Q: What does r2SCAN+rVV10 and r2SCAN give for MgSb2Sr2 in #36 (remark: signs depend on the cell's orientation)?
A: The d15 is -0.5 pC/N, the d24 is -11.7 pC/N, the d31 is -2.2 pC/N, the d32 is -15.7 pC/N and the d33 is 26.1 pC/N.

Task: estimate the r2SCAN meta-GGA result for BeS2Zn in #115 (remark: signs depend on the cell's orientation).
Answer: d15 0.5 pC/N and d31 0.1 pC/N

Q: What does r2SCAN meta-GGA give for BLaSe3 in #33 (remark: signs depend on the cell's orientation)?
A: The d15 is -10.2 pC/N, the d24 is -3.7 pC/N, the d31 is -5.9 pC/N, the d32 is -0.3 pC/N and the d33 is 3.9 pC/N.

Task: estimate the r2SCAN+rVV10 and r2SCAN result for Ag2GeTe3 in #36 (remark: signs depend on the cell's orientation).
Answer: d15 -0.7 pC/N, d24 0.8 pC/N, d31 3.6 pC/N, d32 -4.3 pC/N and d33 -1.8 pC/N

Q: What does r2SCAN+rVV10 and r2SCAN give for STe in #1 (remark: signs depend on the cell's orientation)?
A: The d31 is 7.6 pC/N, the d32 is -7.4 pC/N, the d33 is -0.2 pC/N, the d34 is 6.1 pC/N, the d35 is -16.0 pC/N and the d36 is 3.0 pC/N.

Q: What does r2SCAN meta-GGA give for Ga7InN8 in #8 (remark: signs depend on the cell's orientation)?
A: The d31 is 0.0 pC/N, the d32 is 0.8 pC/N, the d33 is -0.7 pC/N and the d35 is -3.5 pC/N.

Q: What does r2SCAN meta-GGA give for InPt2SbZr2 in #122 (remark: signs depend on the cell's orientation)?
A: The d14 is 0.5 pC/N and the d36 is 0.6 pC/N.

Q: What does r2SCAN+rVV10 and r2SCAN give for In2S3 (diindium trisulfide) in #9 (remark: signs depend on the cell's orientation)?
A: The d11 is -7.3 pC/N, the d12 is 7.6 pC/N, the d13 is 0.7 pC/N, the d15 is -6.8 pC/N, the d24 is 3.0 pC/N and the d26 is 17.2 pC/N.

Task: estimate the r2SCAN meta-GGA result for metanatrolite (Na2Al2Si3O10) in C2 (remark: signs depend on the cell's orientation).
Answer: d14 4.4 pC/N, d16 -6.6 pC/N, d21 -6.1 pC/N, d22 0.6 pC/N, d23 4.2 pC/N and d25 -3.1 pC/N

Task: estimate the r2SCAN meta-GGA result for SrZn(AsO4)(OH) in P212121 (remark: signs depend on the cell's orientation).
Answer: d14 -7.7 pC/N, d25 -2.4 pC/N and d36 -4.0 pC/N

Q: What does r2SCAN meta-GGA give for Cu4HfSe4 in I-42m (remark: signs depend on the cell's orientation)?
A: The d14 is 0.0 pC/N and the d36 is -2.4 pC/N.

Task: estimate the r2SCAN meta-GGA result for LiInP2O7 in P21 (remark: signs depend on the cell's orientation).
Answer: d14 3.5 pC/N, d16 2.1 pC/N, d21 1.0 pC/N, d22 -1.0 pC/N, d23 0.8 pC/N and d25 -0.1 pC/N

Q: What does r2SCAN meta-GGA give for Bi4Ti3O12 (BIT) in #9 (remark: signs depend on the cell's orientation)?
A: The d31 is -9.9 pC/N, the d32 is 20.6 pC/N, the d33 is 36.2 pC/N and the d35 is -9.9 pC/N.

Task: estimate the r2SCAN+rVV10 and r2SCAN result for Al2SnTe in #122 (remark: signs depend on the cell's orientation).
Answer: d14 6.3 pC/N and d36 5.2 pC/N

Task: estimate the r2SCAN meta-GGA result for Ag2S2Se2SiSr in #5 (remark: signs depend on the cell's orientation).
Answer: d14 6.0 pC/N, d16 -3.0 pC/N, d21 3.3 pC/N, d22 0.9 pC/N, d23 -9.9 pC/N and d25 28.9 pC/N

Q: What does r2SCAN+rVV10 and r2SCAN give for Al2Se2Te in #109 (remark: signs depend on the cell's orientation)?
A: The d15 is -3.8 pC/N, the d31 is -1.8 pC/N and the d33 is 1.9 pC/N.